Computed values

r2SCAN run on orthorhombic BeRe₂Si₃ in C222 finished: formation energy = -0.4 eV per atom
r2SCAN+rVV10 run on m-ZrO₂ finished: formation energy = -3.8 eV per atom; vs measured: formation enthalpy = -1100.6 kJ/mol (baddeleyite)
r2SCAN+rVV10 run on zinc-blende CoSe finished: density = 5.54 g/cm³, energy above competing phases = 31 meV/atom, cohesive energy = 4.12 eV/atom; vs measured: CoSe (P63/mmc): density = 7.65 g/cm³ (288 to 298 K), cohesive energy = 721 kJ/mol (heats of formation)
r2SCAN run on monoclinic CuAgF₅ in C2/c finished: formation energy = -1.5 eV per atom
r2SCAN+U run on tetragonal FeCsF₅ in P4/m finished: formation energy = -2.5 eV per atom
PBE run on triclinic NbNa₄O₄Cl in P1̄ finished: calculated band gap = 4.1 eV
r2SCAN run on orthorhombic NiTi₃B₂ in Amm2 finished: magnetic moment = 0.0 μB per atom
r2SCAN run on orthorhombic Al₄Pt₁₅Np in Cmmm finished: largest atomic moment = 2.82 μB, magnetisation = 0.00 T, size of the spin polarisation at Fermi level = 0.0 %, lead of parallel spins over the best other order = -54 meV per magnetic atom
r2SCAN+rVV10 run on monoclinic AuAgRb₂I₆ in P2₁/c finished: density = 5.24 g/cm³, energy above competing phases = 0 meV/atom, cohesive energy = 2.52 eV/atom
r2SCAN+U run on tetragonal Mn₃Cu₄O₈ in I4/mmm finished: formation energy = -1.3 eV per atom
r2SCAN+U run on tetragonal FeMnCs₂O₄ in I4̄ finished: volume = 18 Å³ per atom
r2SCAN run on tetragonal ZnCs₃Cl₅ in I4/mcm finished: magnetic moment = 0.0 μB per atom
PBE run on orthorhombic Cu₄Dy₃Ge₄ in Immm (remark: 4f moments left out) finished: magnetic moment = 0.0 μB per atom
r2SCAN run on trigonal Ni₂La₉Te₈ in P3̄m1, no spin finished: formation energy = -1.6 eV per atom
r2SCAN run on NaInSn2 in C2221 finished: volume = 30 Å³ per atom
r2SCAN+U run on monoclinic Cr₂LiO₄ in C2/c finished: magnetic moment = 0.0 μB per atom
HSE06 run on Na2W4O13 in P-1 finished: calculated band gap = 3.2 eV; vs measured: band gap = 3.1 eV
r2SCAN+rVV10 run on GdCl2 in P-3m1 finished: density = 4.86 g/cm³, energy above competing phases = -15 meV/atom, cohesive energy = 4.73 eV/atom
PBEsol run on tetragonal EuClF in P4/nmm finished: energy to lift an f electron into the empty bands, in the Hubbard-I limit = 3.5 eV
r2SCAN+rVV10 run on rhombohedral Tl₂C₆S in R3̄m finished: magnetic moment = 0.0 μB per atom
r2SCAN run on monoclinic Hf₄Lu₂O₁₁ in Cm finished: volume = 12 Å³ per atom
r2SCAN+U run on rhombohedral Mn₂Na₂Cl₃F₃ in R32 finished: magnetic moment = 0.0 μB per atom
r2SCAN+rVV10 run on monoclinic Cd₂HgTl₂Te₄ in C2/c finished: shear modulus = 13 GPa, Young's modulus = 33.6 GPa
r2SCAN run on triclinic SrSi₇P₁₀ in P1 finished: formation energy = -0.3 eV per atom
PBE run on La2Lu2Hf3O12 in P1, no spin finished: volume = 14 Å³ per atom
r2SCAN+U run on VO(AsO4) in P1, element: Li finished: mean voltage of filling it with Li = 3.82 V, capacity on filling it with Li = 64 mAh/g
r2SCAN run on V2CN in P63/mmc finished: bulk modulus = 327 GPa
r2SCAN run on hexagonal W₃RbSe₃ in P6₃/m finished: formation energy = -0.6 eV per atom
HSEsol run on monoclinic CsGeCl₃ in P2₁/m finished: formation energy = -1.4 eV per atom
r2SCAN+U run on Ba2MnCrO6 in Fm-3m finished: magnetic moment = 0.1 μB per atom
PBE run on hexagonal SnAgY in P6₃mc finished: density = 7.25 g/cm³, energy above competing phases = -79 meV/atom, cohesive energy = 3.92 eV/atom, states at Fermi level = 0.16 per eV per atom
PBEsol against the same mixture run on orthorhombic AlMgLa in Imma, compare: mixture finished: energy in PBEsol above the mixture of its competing phases = 12 meV per atom